Calculated properties

Sn on C's site in 4H-SiC (P63mc) (site 2b at 1/3 2/3 0.44) was studied in r2SCAN with HSE06 band edges, where its zero phonon line (electron capture at charge +1) equals 2.03 eV, its relaxation energy (electron capture at charge +1) equals 0.31 eV, its mean phonon energy (electron capture at charge +1) equals 84 meV, its lower bound on the Huang Rhys factor (electron capture at charge +1) equals 3.7, its classical barrier to nonradiative capture (electron capture at charge +1) equals 2.38 eV and its emission peak if radiative (electron capture at charge +1) equals 1.72 eV. Cl_O in ε-Bi2O3 (Pccn) (site 8e at 0.13 0.06 0.83) was studied in r2SCAN with HSE06 band edges, where its zero phonon line (hole capture at charge 0) equals 2.45 eV, its relaxation energy (hole capture at charge 0) equals 0.79 eV, its mean phonon energy (hole capture at charge 0) equals 39 meV, its lower bound on the Huang Rhys factor (hole capture at charge 0) equals 20.5, its classical barrier to nonradiative capture (hole capture at charge 0) equals 0.87 eV and its emission peak if radiative (hole capture at charge 0) equals 1.66 eV.